Ir6CoFe (P4/mmm, #123) was studied in DFT (r2SCAN), where its resistivity times mean free path along worst axis equals 12.2 ×10⁻¹⁶ Ω m².

Within DFT (r2SCAN), RhFeHf2 (P4/mmm, #123) is found to have a resistivity times mean free path along worst axis of 14.5 ×10⁻¹⁶ Ω m² and a spin polarisation of current of 52 %.